First-principles data

When PdSi (palladium silicide) (space group Pnma) (MnP-type structure, axes b < a < c, in shear on (001) along [010], other stresses relaxed) is calculated with r²SCAN (remark: not checked against measurements; the structure may change to another form before the highest stress; in r2SCAN an instability sets in before the peak), the engineering shear strain at peak shear stress is 26.6 %.
We ran r²SCAN on Rh_i migration in TiC (titanium carbide) (space group Fm-3m) and found that its Bader atomic charge of rhodium in the transition-state configuration is -0.13 e, its m_Rh at the TS is 0 μB, its defect relaxation volume in the saddle-point configuration is 22.7 Å³, its minimum Rh-C distance at the transition state is 1.84 Å and its minimum Rh-Ti distance at the transition state is 2.23 Å.
When the band of the Si-O stretch of O bonded to Hf and Si (mixed with the Hf-O stretch of O bonded to Hf and Si; one mode per cell) at the reacting site after the step O-H* + HfCp2Cl2 → O-Hf(C5H5)2Cl* + HCl on α-cristobalite SiO2(101) with a single-silanol density of 4.9 nm⁻² (1.6 nm² cell) is calculated with GGA-PBEsol (remark: not checked against measurements; the product may have lower forms), the absolute IR intensity A per cell (E-field perpendicular to the surface) is 530 km/mol.
When adsorbed CH3CH(CH3)OH on the rhodium (111) surface already bearing 1.9 methylcyclopentadienyl groups per square nanometer (1.57 nm² cell) is calculated with rev-vdW-DF2, the longest carbon-carbon bond length in the adsorbate is 1.52 Å and the C-O bond length of the adsorbed species is 1.46 Å.
When decomposition of CH2NH* to CH2* + NH* on D0₂₃-structured (I4/mmm) ZrAl3(110) with Al termination is calculated with optB88-vdW//rev-vdW-DF2 (remark: the same calculation in rev-vdW-DF2 missed its lab check), the activation energy from the adsorbed reactant is 1.01 eV and the apparent activation barrier, referenced to the gas-phase reactant is -0.82 eV.
We ran r²SCAN ΔSCF on r²SCAN+rVV10 geometries on an N atom (bonded to 2 C and Mo, and to Hf of the surface) of intact adsorbed Mo(NMe2)4 on HfO2 (amorphous, 6.7 surface OH per nm²) (coverage 0.84 per nm²) (remark: not checked against measurements; one small patch, and a learned potential made the glass; a lower magnetic state wasn't used; at best metastable, as a reacted form is lower) and found that its N 1s XPS binding-energy shift relative to N bonded to 2 C and Mo in gaseous tetrakis(dimethylamino)molybdenum is -0.86 eV, its initial-state part of the N 1s shift (relative to N bonded to 2 C and Mo in gaseous Mo(NMe2)4) is 0.10 eV and its final-state (screening) part of the N 1s shift (relative to N bonded to 2 C and Mo in gaseous Mo(NMe2)4) is -0.96 eV.
When Pd on Ga's site in luzonite Ga3AlAs4 (space group P-43m) (an ordered alloy, with the pure elements as reservoirs) is calculated with rev-vdW-DF2 with HSE06 band edges (remark: not checked against measurements), the midgap formation energy is 1.92 eV and the favored charge state for the Fermi level at the gap center is -1 e.
We ran PBEsol on HSE06 geometries on the aluminum–strontium complex (Al_La–Sr_La) in A-La2O3 (charge 0, spin 1/2, about C1 symmetry, nucleus: La with 7 O at 2.33 to 2.70 Å, 2.63 Å from the atom with the most spin) (remark: a lower, rearranged state exists) and found that its Voronoi spin population of the atom is 0.012 electrons.
We ran r²SCAN on HSE06 geometries on the gallium–nitrogen complex (Ga_In–N_O) in bixbyite In2O3 (charge +3, spin 1, on the In site with 6 O at a mean 2.19 Å, about C1 symmetry, nucleus: In with 5 O at 2.08 to 2.17 Å, 2.9 Å from the atom with the most spin) (remark: the ground state is unsure; the isotropic part lacks core polarization) and found that its A_iso(¹¹⁵In) is -22.0 MHz and its ¹¹⁵In dipolar hyperfine coupling T (A∥ = A_iso + 2T) is 2.26 MHz.
When asymmetric high-angle Σ27 GB in fcc Ir (35.4°) with (1 -4 1) and (-11 -4 5) terminating planes and interstitial O (site ranked 40 of 123 from the most stable by a learned potential, 1.06 solute atoms per nm²) is calculated with r²SCAN (remark: the solute changed the boundary's structure), the shortest oxygen-iridium distance is 2.02 Å, the net atomic charge of the O solute from Bader analysis is -0.91 e and the oxygen solute atomic volume from Voronoi tessellation is 13.0 Å³.
When the gas-phase formation of BBr(CH2CH3)2 and Zn(C2H5)Br from BBr2CH2CH3 and Zn(C2H5)2 via ligand exchange is calculated with ωB97X-D3(BJ), the length of the new boron–carbon bond in the first reaction product is 1.56 Å, the Mayer bond order (MBO) of the newly formed B–C bond in the first product is 1.15, the Hirshfeld partial charge on the B atom of the first product is 0.17 e, the Zn-Br distance (new bond, second product) is 2.24 Å, the Zn–Br Mayer bond order in the second product (new bond) is 1.04 and the Hirshfeld (stockholder) charge on the second product's Zn atom is 0.48 e.
When a C atom (in C2H6N; bonded to 3 H and N; one of 2 alike) of reacted Zr(NMe2)4 (split into C6H18FN3Zr (with F from the slab, with no bond to the surface) and C2H6N (on Si)) on (0001) surface of β-Si3N4 with 6.0 F/nm² and 6.0 NH/nm² (coverage 0.67 per nm²) is calculated with r²SCAN on r²SCAN+rVV10 geometries (remark: other products may be lower), the C Bader charge (ground state) is 0.42 e, the Bader charge of C with the core hole (hole charge included) is -0.75 e, the screening electrons gained by the adsorbate with the core hole (Bader count, which overstates charge transfer) is 0.12 and the max–min spread in initial-state C 1s chemical shifts among like atoms is 0.28 eV.
We ran r²SCAN+rVV10 on the reaction Hf* + F* + Si(CH3)3(OCH3)(g) → Hf(OCH3)* + SiF(CH3)3(g) at a top Hf atom (originally bonded to 6 F) on (-111) HfF4 surface (1.78 nm² cell) (remark: not checked against measurements) and found that its ΔE of ligand uptake is -0.49 eV.
When Si on C's site next to a vacancy of C in 4H-SiC (space group P63mc) (on the hexagonal site of C and the quasi-cubic site of C, net spin 1 μB at charge +1 and 0 μB at charge 0, in a metastable form at charge +1) is calculated with DD-r²SCAN, the ΔQ (+1/0) is 1.86 amu^½ Å and the largest single-atom relaxation between charge states +1 and 0 is 0.21 Å.
We ran B2GP-PLYP-D3(BJ)//ωB97X-D3(BJ) on the gas-phase dissociation LaCp2H → LaCpH + Cp (remark: not checked against measurements) and found that its ΔE_diss(0 K) is 4.55 eV.
When rupture of the Si-N bond of Si(NHSiH3)2(NH2)-NH2 (cluster model of silicon nitride) in aqueous solution by the anion HO2⁻ with its O-O bond kept (3 further explicit waters, etchant at 1 mol/L, associative path) is calculated with LC-ωPBE-D3(BJ)/SMD//B3LYP-D4 (remark: this method missed its lab check; in ωB97M-V/SMD it lies below a neighboring minimum, so is no barrier from that side), the Gibbs free energy of TS3 (Si-N bond cleavage) relative to the separated reactants at 25 °C is 21.3 kJ/mol.